RuSi (space group Pm-3m), free-standing 1.9 nm thick (100) film, 13 atomic layers, both faces Si-terminated by RPBE on rescaled r²SCAN geometries (remark: not checked against measurements) -> excess energy over the bulk crystal (0 K, surplus atoms referred to diamond Si) 0.159 eV/atom, excess energy per nominal surface area (0 K, surplus atoms referred to diamond Si) 1.91 J/m²
titanium trialuminide (Al$_3$Ti) (space group I4/mmm, No. 139), freestanding [110]-oriented nanowire, 0.61 nm in diameter,, D022 structure, 10 atoms per repeat, as Al7Ti3 by r2SCAN (remark: not checked against measurements; magnetic here, unlike the bulk, perhaps spuriously) -> excess energy over the bulk crystal (0 K, surplus atoms referred to Ti metal) 1.298 eV/atom, excess energy per nominal surface area (0 K, surplus atoms referred to Ti metal) 2.02 J/m²
niobium disilicide (NbSi$_2$) (space group P6$_2$22, No. 180), freestanding 0.37-nm-thick (10$\bar{1}$0)-oriented thin film, 5-atomic-layer slab with two Si-terminated surfaces, each cleaved 0.66 Å above the underlying Si layer by RPBE on rescaled r²SCAN geometries (remark: not checked against measurements) -> excess energy over the bulk crystal (0 K, surplus atoms referred to diamond Si) 0.732 eV/atom, excess energy per nominal surface area (0 K, surplus atoms referred to diamond Si) 1.46 J/m²
cobalt disilicide (CoSi$_2$) (space group Fm$\bar{3}$m, No. 225), freestanding 4.91-nm-thick (111)-oriented thin film, 48 atomic layers thick, Si surface and Co subsurface layers on each side, 0.77 Å apart before relaxation by RPBE on rescaled r²SCAN geometries (remark: not checked against measurements) -> excess energy over the bulk crystal (0 K) 0.043 eV/atom, excess energy per nominal surface area (0 K) 1.33 J/m²
trimolybdenum silicide (Mo$_3$Si) (space group Pm$\bar{3}$n, No. 223), freestanding [100]-oriented nanowire, 0.48 nm in diameter,, Mo$_4$Si$_2$ per period, 6 atoms in total by PBEsol on rescaled r²SCAN geometries (remark: not checked against measurements) -> excess energy over the bulk crystal (0 K, surplus atoms referred to diamond Si) 1.927 eV/atom, excess energy per nominal surface area (0 K, surplus atoms referred to diamond Si) 2.55 J/m²
nickel monosilicide (NiSi) (space group Pnma, No. 62), freestanding [100]-oriented nanowire, 0.42 nm in diameter,, Ni$_3$Si$_3$ per period, 6 atoms in total by RPBE on rescaled r²SCAN geometries (remark: not checked against measurements; partly reconstructed from the ideal cut) -> excess energy over the bulk crystal (0 K) 1.265 eV/atom, excess energy per nominal surface area (0 K) 1.74 J/m²
ruthenium aluminide (RuAl) (space group Pm$\bar{3}$m, No. 221), freestanding 0.78-nm-thick (111)-oriented thin film, 9-layer slab, Al-terminated on both sides by PBEsol on rescaled r²SCAN geometries (remark: not checked against measurements) -> excess energy over the bulk crystal (0 K, surplus atoms referred to Al metal) 0.442 eV/atom, excess energy per nominal surface area (0 K, surplus atoms referred to Al metal) 2.07 J/m²
dimolybdenum nitride (Mo$_2$N) (space group I4$_1$/amd, No. 141), freestanding [001]-oriented nanowire, 0.59 nm in diameter,, Mo$_{12}$N$_6$ per period, 18 atoms in total by PBEsol on rescaled r²SCAN geometries (remark: not checked against measurements) -> excess energy over the bulk crystal (0 K) 1.376 eV/atom, excess energy per nominal surface area (0 K) 2.75 J/m²
PtSi (space group Pnma), free-standing 1.03 nm diameter [010] nanowire, 20 atoms per repeat, as Pt10Si10 by RPBE on rescaled r²SCAN geometries (remark: not checked against measurements) -> excess energy over the bulk crystal (0 K) 0.510 eV/atom, excess energy per nominal surface area (0 K) 1.37 J/m²
NbAs (space group I41md), free-standing 1.13 nm thick (112) film, 10 atomic layers, unlike faces with the top one Nb-terminated by PBEsol on rescaled r²SCAN geometries (remark: not checked against measurements) -> excess energy over the bulk crystal (0 K) 0.396 eV/atom, excess energy per nominal surface area (0 K) 2.06 J/m²
osmium (Os) (space group P6$_3$/mmc, No. 194), freestanding 0.71-nm-thick (10$\bar{1}$0)-oriented thin film, 6 atomic layers thick, outermost Os layer on each side 0.79 Å from the subsurface layer before relaxation by PBEsol on rescaled r²SCAN geometries (remark: not checked against measurements) -> excess energy over the bulk crystal (0 K) 0.933 eV/atom, excess energy per nominal surface area (0 K) 3.81 J/m²
ruthenium (Ru) (space group P6$_3$/mmc, No. 194), freestanding 0.95-nm-thick (11$\bar{2}$0)-oriented thin film, 7-atomic-layer-thick film by PBEsol on rescaled r²SCAN geometries (remark: not checked against measurements) -> excess energy over the bulk crystal (0 K) 0.689 eV/atom, excess energy per nominal surface area (0 K) 3.91 J/m²
nickel monoaluminide (NiAl) (space group Pm$\bar{3}$m, No. 221), freestanding [100]-oriented nanowire, 2.14 nm in diameter,, Al$_{44}$Ni$_{44}$ per period, 88 atoms in total by RPBE on rescaled r²SCAN geometries (remark: not checked against measurements) -> excess energy over the bulk crystal (0 K) 0.257 eV/atom, excess energy per nominal surface area (0 K) 1.81 J/m²
vanadium disilicide (VSi$_2$) (space group P6$_2$22, No. 180), freestanding [2$\bar{1}$$\bar{1}$0]-oriented nanowire, 0.46 nm in diameter,, V$_2$Si$_4$ per period, 6 atoms in total by PBEsol on rescaled r²SCAN geometries (remark: not checked against measurements) -> excess energy over the bulk crystal (0 K) 1.522 eV/atom, excess energy per nominal surface area (0 K) 2.25 J/m²
AlIr (space group Pm$\bar{3}$m, No. 221), freestanding 0.75-nm-thick (100)-oriented thin film, 5-layer slab, Al-terminated on both sides by r2SCAN (remark: not checked against measurements; magnetic here, unlike the bulk, perhaps spuriously) -> excess energy over the bulk crystal (0 K, surplus atoms referred to Al metal) 0.365 eV/atom, excess energy per nominal surface area (0 K, surplus atoms referred to Al metal) 1.63 J/m²
cobalt (Co) (space group P6$_3$/mmc, No. 194), freestanding [10$\bar{1}$0]-oriented nanowire, 0.93 nm in diameter,, 28 atoms in one repeat length by PBEsol (remark: not checked against measurements) -> excess energy over the bulk crystal (0 K) 0.853 eV/atom, excess energy per nominal surface area (0 K) 3.08 J/m²
niobium phosphide (NbP) (space group I4$_1$md, No. 109), freestanding [110]-oriented nanowire, 0.78 nm in diameter,, Nb$_7$P$_7$ per period, 14 atoms in total by RPBE on rescaled r²SCAN geometries (remark: not checked against measurements) -> excess energy over the bulk crystal (0 K) 0.977 eV/atom, excess energy per nominal surface area (0 K) 1.87 J/m²
molybdenum disilicide (MoSi$_2$) (space group I4/mmm, No. 139), freestanding [001]-oriented nanowire, 1.02 nm in diameter,, Mo$_{16}$Si$_{32}$ per period, 48 atoms in total by RPBE on rescaled r²SCAN geometries (remark: not checked against measurements) -> excess energy over the bulk crystal (0 K) 0.681 eV/atom, excess energy per nominal surface area (0 K) 2.05 J/m²
tungsten carbide (WC) (space group P$\bar{6}$m2, No. 187), freestanding 0.76-nm-thick (10$\bar{1}$0)-oriented thin film, 6 atomic planes, top and bottom surfaces differ, upper one terminated by C by r2SCAN (remark: not checked against measurements; magnetic here, unlike the bulk, perhaps spuriously) -> excess energy over the bulk crystal (0 K) 0.679 eV/atom, excess energy per nominal surface area (0 K) 3.94 J/m²
scandium trialuminide (Al$_3$Sc) (space group Pm$\bar{3}$m, No. 221), freestanding 1.42-nm-thick (111)-oriented thin film, 6-atomic-layer-thick film by PBEsol on rescaled r²SCAN geometries (remark: not checked against measurements) -> excess energy over the bulk crystal (0 K) 0.210 eV/atom, excess energy per nominal surface area (0 K) 1.41 J/m²
molybdenum (Mo) (space group Im$\bar{3}$m, No. 229), freestanding 2.9-nm-thick (110)-oriented thin film, 13-atomic-layer-thick film by PBEsol on rescaled r²SCAN geometries (remark: not checked against measurements) -> excess energy over the bulk crystal (0 K) 0.209 eV/atom, excess energy per nominal surface area (0 K) 3.15 J/m²
tantalum phosphide (TaP) (space group I4$_1$md, No. 109), freestanding 0.65-nm-thick (112)-oriented thin film, 6 atomic planes, top and bottom surfaces differ, upper one terminated by Ta by PBEsol on rescaled r²SCAN geometries (remark: not checked against measurements) -> excess energy over the bulk crystal (0 K) 0.763 eV/atom, excess energy per nominal surface area (0 K) 2.56 J/m²
Nb (space group Im-3m), free-standing 0.23 nm thick (110) film, 1 atomic layer by r2SCAN (remark: not checked against measurements) -> excess energy over the bulk crystal (0 K) 2.669 eV/atom, excess energy per nominal surface area (0 K) 2.74 J/m²
rhodium silicide (RhSi) (space group Pnma, No. 62), freestanding [001]-oriented nanowire, 0.62 nm in diameter,, Rh$_7$Si$_7$ per period, 14 atoms in total by PBEsol on rescaled r²SCAN geometries (remark: not checked against measurements) -> excess energy over the bulk crystal (0 K) 1.298 eV/atom, excess energy per nominal surface area (0 K) 2.37 J/m²